* SrCuAuP [P4/nmm]: r2SCAN permittivity at 633 nm (ε1) -1.1, permittivity at 633 nm (ε2) 7.7
* Sc3Zr2TaN6 [C2/m]: r2SCAN interband ε2 (3 eV) 1.8, interband ε2 (5 eV) 5.1
* Sc3Sb2O2 [C2/m]: r2SCAN volume 19.5 Å³ per atom
* CaY2InN [P4/mmm]: r2SCAN electrons per atom (filled shells, Y 4d) 1.8, band centre from the Fermi level (filled shells, Y 4d) -2.04 eV, electrons per atom (filled shells, In 5s) 1.2, band centre from the Fermi level (filled shells, In 5s) -5.43 eV, electrons per atom (filled shells, In 5p) 3.0, band centre from the Fermi level (filled shells, In 5p) -1.19 eV